First-principles data

Task: estimate the transition-state theory on rev-vdW-DF2//r2SCAN+rVV10 result for bis(ethylcyclopentadienyl)ruthenium adsorbed on W(110), with half a layer of O in threefold hollows (2×1) (1.13 nm² cell) (remark: not checked against measurements).
Answer: activation energy of non-dissociative desorption at 250 °C (Arrhenius) 0.75 eV, 150 °C rate constant for desorption as the intact molecule, as log10(k/s⁻¹) 8.1, 250 °C rate constant for desorption as the intact molecule, as log10(k/s⁻¹) 9.9, 350 °C rate constant for desorption as the intact molecule, as log10(k/s⁻¹) 11.0 and 450 °C rate constant for desorption as the intact molecule, as log10(k/s⁻¹) 11.8

Q: What does transition-state theory on HSE06-D3(BJ)//r2SCAN+rVV10 give for the reaction O-H* + Hf(MeCp)2Me(OMe) → O-Hf(MeCp)2Me* + MeOH (Hf(MeCp)2Me(OMe) = methoxo(methyl)bis(methylcyclopentadienyl)hafnium) at a full inhibitor layer of ethanol (bound by EtOH + OH* → C2H5O* + H2O; 5.9 per nm²) on amorphous HfO$_{2}$ with 6.7 OH per 100 Å² of surface (1.19 nm² supercell, gas pressure 10 Pa) (remark: not checked against measurements; a surface atom is drawn up, over an unknown barrier; an unconfirmed saddle; one patch of a glass that a learned potential made; the separated products may be too high; with estimated vibrations)?
A: The log10 of the net rate per site in s⁻¹ at 150 °C, ignoring competing reactions is -29.9, the log10 of the net rate per site in s⁻¹ at 250 °C, ignoring competing reactions is -24.9 and the log10 of the net rate per site in s⁻¹ at 350 °C, ignoring competing reactions is -21.6.

Q: What does transition-state theory on r2SCAN+rVV10 give for the reaction O-H* + Ru(tmm)(CO)3 → O-Ru(CO)3(tmm·H)* (Ru(tmm)(CO)3 = tricarbonyl(trimethylenemethane)ruthenium) at a full inhibitor layer of 3-hexyne (bound by hexyne + H* → C6H11*; 3.1 per nm²) on TiN(111) with θ(O) = 1 at the next N sites and θ(H) = 1/3 on top of the O (1.62 nm² supercell, gas pressure 10 Pa) (remark: not checked against measurements; a structure isn't fully relaxed; from a constrained structure, not a true saddle; other bonds change too; with estimated vibrations)?
A: The Arrhenius E$_{a}$ of the reaction from the adsorbed state at 250 °C is 3.22 eV, the log10 of the first-order pre-exponential factor for reaction of the adsorbed species in s⁻¹ at 250 °C is 13.3, the log10 of the rate constant from the adsorbed state in s⁻¹ at 250 °C is -17.8 and the log10 of the reaction probability per surface collision at 250 °C is -32.2.

Q: What does transition-state theory on HSE06-D3(BJ)//r2SCAN+rVV10 give for the reaction [C7H5O2]* + HfCl4 → Cl* + [C7H5O2]HfCl3 at a full inhibitor layer of benzoic acid (bound by PhCOOH + OH* → C7H5O2* + H2O; 3.4 per nm²) on amorphous SiO$_{2}$ with 4.1 OH per 100 Å² of surface (1.45 nm² supercell, gas pressure 10 Pa) (remark: not checked against measurements; an unconfirmed saddle; one patch of a glass that a learned potential made; the slab has a lower form; with estimated vibrations)?
A: The Arrhenius E$_{a}$ of the reaction from the adsorbed state at 250 °C is 1.32 eV, the log10 of the rate constant from the adsorbed state in s⁻¹ at 250 °C is 0.4, the log k$_{b}$ (base 10, backward reaction, s⁻¹) at 250 °C is 5.6 and the log10 of the reaction probability per surface collision at 250 °C is -7.4.

Q: What does transition-state theory on r2SCAN+rVV10 give for HfCl4 adsorbed on a full inhibitor layer of (dimethylamino)dimethyl(octyl)silane (bound by SiMe2(nOct)(NMe2) → SiC12H28N* + ½ H2; 1.9 per nm²) on Ru(0001) (clean surface) (A = 1.57 nm² per cell) (remark: not checked against measurements; it binds more strongly between the inhibitors; the inhibitors move aside, over an unknown barrier; with estimated vibrations)?
A: The activation energy of non-dissociative desorption at 250 °C (Arrhenius) is 0.47 eV, the log10 of the prefactor of molecular desorption in s⁻¹ at 250 °C is 16.5, the 150 °C rate constant for desorption as the intact molecule, as log10(k/s⁻¹) is 10.8, the 250 °C rate constant for desorption as the intact molecule, as log10(k/s⁻¹) is 11.9 and the 350 °C rate constant for desorption as the intact molecule, as log10(k/s⁻¹) is 12.7.

Task: estimate the r2SCAN+rVV10 result for an inhibitor layer of (3-aminopropyl)triethoxysilane (bound by APTES + H* → SiC7H18NO2* + C2H6O) on amorphous Al$_{2}$O$_{3}$ with 7.2 OH per 100 Å² of surface (A = 1.11 nm² per cell) (remark: this method missed its lab check on layers' densities and losses; one more molecule would fit; one patch of a glass that a learned potential made; the slab has a lower form).
Answer: maximum coverage before sites run out or added molecules gain over 0.9 eV less than the first 0.9 molecules per nm²

Q: What does rev-vdW-DF2//r2SCAN+rVV10 give for tricarbonyl(trimethylenemethane)ruthenium adsorbed on a full inhibitor layer of (dimethylamino)trimethylsilane (bound by SiMe3(NMe2) → SiC5H14N* + ½ H2; 2.0 per nm²) on Cu(100) (clean surface) (A = 1.01 nm² per cell) (remark: not checked against measurements)?
A: The adsorption energy for molecular (undissociated) adsorption, negative if favourable is -0.48 eV.